First-principles data

ordered In$_{0.5}$Al$_{0.5}$Se (space group C2/c) by HSE06 + spin-orbit coupling → undoped conductivity over relaxation time (best conducting, 300 K) 3.9e-05 ×10¹⁸ per Ω m s, undoped conductivity over relaxation time (best conducting, 600 K) 0.025 ×10¹⁸ per Ω m s, undoped conductivity over relaxation time (best conducting, 900 K) 0.29 ×10¹⁸ per Ω m s, undoped conductivity over relaxation time (second, 300 K) 2.2e-05 ×10¹⁸ per Ω m s, undoped conductivity over relaxation time (second, 600 K) 0.013 ×10¹⁸ per Ω m s, undoped conductivity over relaxation time (second, 900 K) 0.15 ×10¹⁸ per Ω m s
BaTe3 (space group P-421m) by r²SCAN+rVV10 → percent change of axes for 1 percent of volume (a) 0.30, percent change of axes for 1 percent of volume (c) 0.40
YAg$_{3}$Se$_{3}$ (space group R$\bar{3}$) by r2SCAN meta-GGA → electronic permittivity 8.23, ionic permittivity 8.89, refractive index 2.87, birefringence 0.220, reflectance below the gap 0.233, electronic polarisability 28.1 Å³ per formula unit
CoRhAsO6 (space group P-31c), at 300 K by r²SCAN+U → median speed (heat carriers along the best direction) 3.1 km/s, median lifetime (heat carriers along the best direction) 13 ps